First-principles data

DD-PBE0 on HSE06 geometries run on diamond cubic Si [Fd-3m], Sb on Si's site next to a vacancy of Si, charge -2, spin 1/2, about D3d symmetry, nucleus: Si with 4 Si at 2.36 to 2.38 Å, 3.95 Å from the atom with the most spin, mean of 6 alike (remark: probably depends on the cell's size; sensitive to the k-mesh; rough, as it's sensitive to the k-mesh; the isotropic part lacks core polarization) finished: ²⁹Si isotropic hf coupling (Axx + Ayy + Azz)/3 = -5.92 MHz, b(²⁹Si) (A∥ = a + 2b) = -1.13 MHz